Computed values

compound, system, method, remark, core-level Cl 2p3/2 binding-energy shift (relative to Cl bonded to Si in gaseous SiMeCl3) [eV]
amorphous HfO2 with 6.7 OH groups/nm², "Cl atom (bonded to Si, and to Hf of the surface; one of 2 alike) of intact adsorbed SiMeCl3, surface concentration Γ = 0.84 nm⁻²", HSE06 ΔSCF on r2SCAN+rVV10 geometries, "not checked against measurements; one small patch, and a learned potential made the glass; at best metastable, as a reacted form is lower; a bond of the surface opens", -2.89